First-principles data

crystal, space group, case, functional, remark, magnetization M [μ_B/atom]
Ni₉PtCo₂, #123, -, WC, -, 0.81
Co₂GeSi, #31, -, GGA-PBE, -, 0.16
Ru₂Ge, #194, at 4.5 GPa, GGA-PBEsol, -, 0.24
Mn₂OS, #166, spins ferromagnetic, GGA-PBEsol, -, 2.04
Ni₃SO₆, #146, -, LDA, not the ground state, 0.60
Mn2OF5, Pc, -, PBE+U, -, 0.88
Co₃Hf₃GeSi₂, #174, +4.5% shear strain between [11-20] and [0001], GGA-PBEsol, -, 0.00
ScFe6Ga6, Immm, -, GGA-PBE, -, 0.83
NbFe6Ge6, P6/mmm, spins ferromagnetic, r2SCAN+rVV10, -, 1.10
Fe2CoNi, Pmm2, -, GGA-PBEsol, -, 1.73
ZnNiCaF₆, #163, -, r²SCAN, -, 0.22
VMn₂SbS₅, -, atomically thin sheet, GGA-PBEsol, -, 1.23